Formula, Symmetry, System, Method, Remark, Result
gas-phase dissociation SiCpF → SiCp + F, -, -, CCSD(T)//ωB97X-D3(BJ), not checked against measurements, bond dissociation energy at 0 K 6.31 eV
Mo(110) (clean surface), -, "reaction Ru(EtCp)2 → C14H17Ru* + H* (by C-H scission; Ru(EtCp)2 = bis(ethylcyclopentadienyl)ruthenium) at a full inhibitor layer of 3-hexyne (bound by hexyne → C6H9* + ½ H2; 3.3 per nm²), supercell area 1.54 nm², p_gas = 10 Pa", transition-state theory on optB88-vdW//r²SCAN+rVV10, "not checked against measurements; an unconfirmed saddle; the inhibitors move aside, over an unknown barrier; with estimated vibrations", "Arrhenius activation energy of the reaction from the adsorbed state at 250 °C 1.88 eV; log10[k(250 °C)/s⁻¹] for the adsorbed precursor state reacting -5.1; log10 k_r (reverse reaction, k_r in s⁻¹) at 250 °C 3.3; base-10 logarithm of the reactive sticking coefficient, 250 °C -15.0"
Ru2Al3, I4/mmm, Ru on Al's site paired with one Al vacancy, r2SCAN, this method missed its lab check on diffusion in compounds; its lowest form is Ru vacancy plus 2 × Ru on Al's site; a lower path may exist; uses lower magnetic states in which it wasn't relaxed, "migration barrier along c 2.67 eV; Q∥c (formation plus migration), stoichiometric crystal at 300 °C 6.41 eV; transition-state energy for migration along the c axis, referenced to the unreconstructed defect 2.43 eV"
amorphous InZnO_x (In/Zn = 1/1), -, "O atom (bonded to 4 In; 2.67 Å from the defect) at an O vacancy holding two H (charge +2; as one H on metal and a hydroxyl; the missing O was bonded to 4 In; nearest metals In at 2.0 Å, In at 2.1 Å, In at 2.4 Å, In at 2.6 Å and In at 3.5 Å)", r2SCAN, such values missed their lab check; a learned potential made the glass, ¹⁷O quadrupole coupling constant (C_Q) 2.13 MHz; η_Q 0.76
the gas-phase dissociative ionization e⁻ + LaOCl → LaO⁺ + Cl + 2 e⁻, -, -, PBE0-D3(BJ)//ωB97X-D3(BJ), not checked against measurements, thermodynamic threshold energy at 0 K 10.16 eV
Sr on the Hf sublattice paired with a missing O atom at the 180° ferroelectric domain wall on (010) in polar orthorhombic (Pca2₁) Hf₀.₅Zr₀.₅O₂, -, "tetragonal distortion pattern retained, polar layers in registry, alternating cation planes along [001], q = 0, defect pair at fractional coordinates (0, 0, 0) and (0.25, -0.25, 0.25) of the nonpolar parent, 3-coordinate O site, 53 Å² of wall per pair, wall migration without oxygen leaving its cation tetrahedron", r²SCAN+rVV10, not checked against measurements, "domain-wall motion barrier without the defect, for the same wall area 0.141 eV"
the reaction SiI3N(C(CH3)(NCH(CH3)2))(CH(CH3)2)* → iPr-amd* + SiI3* on Ni-terminated δ-Ni2Si(100) (axes b < a < c), -, "iPr-amd: N,N'-diisopropylacetamidinate", harmonic transition-state theory on rev-vdW-DF2, "this method missed its lab check on barriers; a lower, chelated state may have been missed; the path may rise further; only an estimate, as no saddle converged; further bonds break past the saddle", log10(k_f/s⁻¹) at 200 °C 11.7; log10(k_f/s⁻¹) at 300 °C 11.8; log10(k_f/s⁻¹) at 400 °C 11.8
an O vacancy in amorphous In-Ga-Zn oxide (In:Ga:Zn = 1:3:2), -, mean over sites, r2SCAN, a learned potential made the glass; not checked against measurements, "lowest one-hop vacancy diffusion barrier, q = +2 0.61 eV"
Co(0001) (clean surface), -, "H2 adsorbed, slab cell with a surface area of 0.84 nm²", rev-vdW-DF2//r²SCAN+rVV10, this method missed its lab check on desorption, "energy of molecular adsorption, with negative values meaning bound -0.27 eV"
"m-ZrO₂ (001) slab in vacuum (P21/c, 4 cation layers)", -, 2 O replaced by 2 F apiece on each surface per 27 Å² cell, r²SCAN+rVV10, the same calculation in HSE06 missed its lab check; the k-mesh can miss a band edge, IE from the bulk valence band edge (two-face mean) 9.34 eV
α-aluminium oxide, -, "F in an interstitial position (Fᵢ), charge state -1, free-carrier scattering neglected, directionally averaged", HSE06 (partly with r²SCAN force constants) + T-matrix and Boltzmann transport, the same calculation in r2SCAN missed its lab check on dopants that give free carriers; the defect's scattering is probably a little low, defect concentration at which κ_latt(300 K) is 10% below its defect-free value 5.3e+19 per cm³
reaction Hf(N(CH3)2)4* → Hf(CH3NCH2)(N(CH3)2)3* + H* on Hf/N-terminated HfN(100), -, -, optB88-vdW//rev-vdW-DF2, this method puts whole depositions too far uphill; the program warned about an electronic state, Δ_rE for separately adsorbed species -0.76 eV
"Y–Tc pair (neutral atoms, isolated)", -, "lowest state found, E_int/V_nn, with V_nn the nuclear repulsion energy", scalar-relativistic r²SCAN, not checked against measurements, screening function at an interatomic distance of 0.3 Å 0.126; screening function at an interatomic distance of 0.35 Å 0.0993; screening function at an interatomic distance of 0.4 Å 0.0808; screening function at an interatomic distance of 0.45 Å 0.0641; screening function at an interatomic distance of 0.5 Å 0.0510; screening function at an interatomic distance of 0.6 Å 0.0340
bare Rh(111) slab, -, "surface Rh atom (bonded to 9 Rh, and to C of the adsorbate; 0.1 Å above the adsorbate-free surface's top heavy atom; one of 2 alike) beside intact adsorbed C2H2, coverage 1.01 × 10¹⁴ cm⁻²", r²SCAN on r²SCAN+rVV10 geometries, -, "Bader charge on Rh in the ground state 0.07 e; Rh Bader charge (core-hole state, incl. hole charge) -0.07 e"
the gas-phase reaction Al(CH3CH(CH3)O)(CH3)2 → Al(CH3CHO)(CH3)2 + CH3, -, -, RPBE//PBE0-D3(BJ), not checked against measurements, reaction enthalpy at 298 K 304.0 kJ mol⁻¹
MnCl₂ (bulk), R-3m, etch reaction MnCl2(s) + NH3(g) → MnCl2(NH3)(g), r²SCAN+rVV10, -, total reaction energy per atom removed 1.22 eV